Simulation summary

hexagonal LaMn<sub>2</sub>Rh<sub>3</sub> (#191) by r2SCAN -> V<sub>zz</sub> at the La nucleus 4.13 ×10²¹ V/m², EFG asymmetry parameter η at the La site 0.16, magnitude of the La quadrupole coupling constant 20.6 MHz, frequency of the uppermost La NQR line 4.40 MHz, V<sub>zz</sub> at the Mn nucleus -6.05 ×10²¹ V/m², EFG asymmetry parameter η at the Mn site 0.02
orthorhombic SrCaMgSbAs (#36) by HSE06 -> computed direct band gap 2.04 eV, computed fundamental gap including spin–orbit effects 1.49 eV, computed minimum direct band gap with spin-orbit coupling 1.91 eV